| Crystal | System | Functional | Remark | Si-H distance at the transition state (a bond that the reaction forms) [Å] | Scissile Si–H bond length in the transition structure [Å] | TS bond distance of the Si–Si bond cleaved in the reaction [Å] |
|---|---|---|---|---|---|---|
| (100) silicon with a 2×1 dimer reconstruction and every dimer atom singly H-terminated | etch step (*Si)SiH3 → *SiH + SiH2(g) (SiH2 leaving; once the site has reacted with 2 H2), simulation box with 1.18 nm² in-plane area | r2SCAN+rVV10 | the saddle covers only part of the step | 1.71 | 1.68 | 2.39 |